First-principles data

When AlInScZr (I4/mmm) is calculated with r²SCAN, the lowest optical phonon at the zone centre (negative if imaginary) is 106.3 cm⁻¹.

When FeNi2Ge (Fm-3m) is calculated with MACE-MPA-0 (machine-learned potential), the lowest optical phonon at the zone centre (negative if imaginary) is 154.9 cm⁻¹.

We ran r²SCAN on In₃IrLa₄ (Pmm2) and found that its lowest optical phonon at the zone centre (negative if imaginary) is -25.81 cm⁻¹.

When Ru₂DyP₂ (I4/mmm) is calculated with SevenNet-0 (machine-learned potential), the lowest optical phonon at the zone centre (negative if imaginary) is 28.10 cm⁻¹.